First-principles data

[transition-state theory on HSE06-D3(BJ)//r2SCAN+rVV10] (100) surface of Si0.5Ge0.5 in the 2×1 reconstruction with one H at each end of every dimer, etch step (*Ge)(*GeH)(*Si)Si(OH) + H2O(g) → (*GeH)(*Si)Si(OH)2 + *GeH (H2O breaking the Si-Ge back bond), at the Si that starts bonded to O at 1.66, Si at 2.36, Ge at 2.40 and Ge at 2.47 Å, whose 2.40 Å bond breaks, 1.22 nm² cell (remark: r2SCAN+rVV10 missed its lab check on barriers; one random arrangement of the alloy): log10 of the rate of crossing the barrier in s⁻¹ (from the gas at 1 Torr, per free site, 25 °C) = -16.4, log10 of the rate of crossing the barrier in s⁻¹ (from the gas at 1 Torr, per free site, 250 °C) = -8.7, log10 of the rate of crossing the barrier in s⁻¹ (from the gas at 1 Torr, per free site, 600 °C) = -4.5, log10 of the rate constant of crossing the barrier in s⁻¹ (from the adsorbed state, 25 °C) = -14.2, log10 of the rate constant of crossing the barrier in s⁻¹ (from the adsorbed state, 250 °C) = -3.4, log10 of the rate constant of crossing the barrier in s⁻¹ (from the adsorbed state, 600 °C) = 2.3
[RPBE//rev-vdW-DF2] cyclo[C(CH3)CH2CH2CH2CH2](ads) on Al3Sc(111), Al/Sc-terminated (remark: the same calculation in rev-vdW-DF2 missed its lab check): formation energy (against CH4(g) and H2(g)) = 6.22 eV